DFT results

When zincblende BeTe is calculated with DFT (r2SCAN), the lattice thermal conductivity along a at 300 K by the Boltzmann equation in r2SCAN is 77.55 W/(m K), the lattice thermal conductivity along b at 300 K by the Boltzmann equation in r2SCAN is 77.55 W/(m K), the lattice thermal conductivity along c at 300 K by the Boltzmann equation in r2SCAN is 77.55 W/(m K), the free path beyond which half of the heat is carried at 300 K by the Boltzmann equation in r2SCAN is 163.3 nm, the mean lattice thermal conductivity with one isotope of each element at 300 K by the Boltzmann equation in r2SCAN is 153.57 W/(m K) and the share of the heat-carrying phonons' scattering that is by four-phonon collisions at 300 K by the Boltzmann equation in r2SCAN is 10.1 %.
We ran DFT (r2SCAN) on Mg2Zn3TeS4 (I-4m2) and found that its lattice thermal conductivity along a at 300 K by the Boltzmann equation in r2SCAN is 8.87 W/(m K), its lattice thermal conductivity along b at 300 K by the Boltzmann equation in r2SCAN is 8.87 W/(m K), its lattice thermal conductivity along c at 300 K by the Boltzmann equation in r2SCAN is 3.54 W/(m K), its free path beyond which half of the heat is carried at 300 K by the Boltzmann equation in r2SCAN is 46.5 nm, its mean lattice thermal conductivity with one isotope of each element at 300 K by the Boltzmann equation in r2SCAN is 7.35 W/(m K) and its share of the heat-carrying phonons' scattering that is by four-phonon collisions at 300 K by the Boltzmann equation in r2SCAN is 10.5 %.